DFT results

With r2SCAN molecular dynamics, we obtain for the recoil ejection of F from the surface of F/Si(100) at a coverage of 16.9 nm⁻² (substrate initially bare with p(2×2) buckled dimers) (primary knock-on atom F in the topmost position, 1 F–Si bond to the slab, directed along the normal toward vacuum, 1.18 nm² cell, 0 K) (remark: not checked against measurements) an estimated residual outward kinetic energy of F3Si after escape, for a recoil energy of 4.633 eV of 0.20 eV, an estimated residual outward kinetic energy of F3Si after escape, for a recoil energy of 5.093 eV of 0.58 eV, an estimated residual outward kinetic energy of F3Si after escape, for a recoil energy of 8.489 eV of 1.51 eV and an estimated residual outward kinetic energy of F3Si after escape, for a recoil energy of 9.663 eV of 1.85 eV.